pristine α-Al2O3(0001), F atom (in F3S; bonded to S; F-S 1.60 Å) of reacted SF4 (split into F3S (on O) and F (on Al)), surface coverage 0.73 nm⁻² / PBEsol ΔSCF on r²SCAN+rVV10 geometries (remark: its lab check passed, but had no case like this; other products may be lower) / F 1s core-level binding energy (CLBE, from the surface's pre-adsorption vacuum level, aligned to one measured peak) 691.97 eV